Calculated properties

HfCuAl4 (P4/nmm) was studied in a learned potential, on a structure that the potential relaxed and DFT didn't, where its volume by a learned potential, on a structure that it relaxed and DFT didn't equals 15.64 Å³ per atom, its formation energy by a learned potential, on a structure that it relaxed and DFT didn't equals -0.354 eV per atom and its energy above rivals by a learned potential, on a structure that it relaxed and DFT didn't equals 3 meV per atom.
Si: the Si(001) surface with 1 N and 3 H added, structure 4636fb was studied in PBEsol, where its energy from the start equals -0.01 eV.
H$_{i}$ in Tl$_{2}$SiSe$_{3}$ (#2) was studied in the study of a defect (r2SCAN+rVV10, against HSE06's band edges), where its defect's formation energy in mid-gap, under the growth that favours it equals 1.20 eV.
Sc$_{2}$TiO$_{5}$ (#12) was studied in r2SCAN meta-GGA, where its magnetic moment equals 0.00 μB/atom.